Simulation summary

Calculations on the product complex of the gas-phase protolysis NbHF4 + H2 → NbH2F3 + HF (singlet) with ωB97X-D3(BJ) yield a Nb–F distance (bond broken in the reaction) of 2.46 Å, a bond order (Mayer) of the Nb–F bond broken on going from reactants to products of 0.18, a length of the hydrogen–hydrogen bond that breaks during the reaction of 2.76 Å, a MBO(H–H), bond broken by the reaction of 0.00, a Nb–H separation for the bond created by the reaction of 1.73 Å and a Mayer bond order of the Nb–H bond formed in the reaction of 0.96.

Calculations on the reactant-side complex (gas-phase protolysis, NbF2I3 + HI → NbFI4 + HF) (spin-zero state) with ωB97X-D3(BJ) yield a Nb–F distance (bond broken in the reaction) of 1.86 Å, a bond order (Mayer) of the Nb–F bond broken on going from reactants to products of 1.00, a H–I distance (bond broken in the reaction) of 1.62 Å, a bond order (Mayer) of the H–I bond broken on going from reactants to products of 0.95, a Nb–I separation for the bond created by the reaction of 2.99 Å and a Mayer bond order of the Nb–I bond formed in the reaction of 0.47.